Calculated properties

* tantalum nitride (TaN) in I41md, #109, N-site S, 1 of 18 replaced: PBEsol substitution energy 2.9 eV
* Nb4BSi in P4/mcc, #124, (101) face, 3.8 Å slab: MACE-MPA-0 (machine-learned potential) surface energy 2.4 J/m²
* θ-Al2Cu in I4/mcm, neutral Al-on-Cu antisite, 24-atom cell, Al-rich: LDA (remark: doubtful: it includes the strain energy of another functional's geometry) defect formation energy 0.2 eV
* Th2N2Se in P-3m1, #164, (11-20) face, 4.0 Å slab: MACE-MPA-0 (machine-learned potential) surface energy 1.0 J/m²
* InCoSb in F-43m, #216, neutral interstitial In, calculated in a cell of 24 atoms: HISS density of states within about 0.4 eV of the Fermi level 0.267 states/eV per atom
* TiMoPd6 in Pmm2, #25, neutral Pd vacancy defect (site 3 of 4), 32-atom supercell, referenced to the pure elements: optB88-vdW (remark: doubtful: it includes the strain energy of another functional's geometry) defect formation energy 1.6 eV
* HfTeH2 in R3m, #160: MS0 energy of formation -0.6 eV per atom
* β-molybdenum disilicide in P6222, #180, Si-site Ru, 1 of 18 replaced: r²SCAN lattice constant a 4.642 Å, lattice constant c 6.503 Å, mean distance from the doped site to its 10 nearest neighbours 2.617 Å, change in volume per atom 1.366 %